Task: estimate the LAK result for B2 ZnMn [No. 221].
Answer: magnetic moment 1.95 μB per atom

Task: estimate the r2SCAN meta-GGA result for BaCrF6 [R-3m] (at 4 GPa).
Answer: magnetic moment 0.25 μB per atom

Task: estimate the AM05 result for Ag₂Fe₂SeTe₃ [No. 5] (remark: not the ground state).
Answer: magnetic moment 0.91 μB per atom

Q: What does WC give for Cr2MoRh9 [P-3m1]?
A: The magnetic moment is 0.27 μB per atom.

Q: What does PBEsol+SOC give for Cu₂MnSnSSe₃ [No. 8]?
A: The magnetic moment is 0.61 μB per atom.

Task: estimate the DFT-LDA result for CuSnO3 [Pmma].
Answer: magnetic moment 0.16 μB per atom

Q: What does r2SCAN meta-GGA give for K₃Co₂BiO₆ [No. 12] (remark: not the ground state)?
A: The magnetic moment is 0.50 μB per atom.

Task: estimate the DFT-LDA result for Fe₅S₄ [No. 87].
Answer: magnetic moment 1.62 μB per atom

Q: What does OFR2 give for Ti₃ReAu₂ [No. 123]?
A: The magnetic moment is 0.16 μB per atom.

Q: What does TPSS give for Co₂IrAl₃ [No. 123]?
A: The magnetic moment is 0.08 μB per atom.

Task: estimate the LDA+SOC result for Sc4HfTiIn6 [I4/mmm] (+2.25% biaxial strain in the (001) plane).
Answer: magnetic moment 0.00 μB per atom

Q: What does AM05 give for BaSrCrTaO₆ [No. 216] (pressurized to 6 GPa) (remark: not the ground state)?
A: The magnetic moment is 0.30 μB per atom.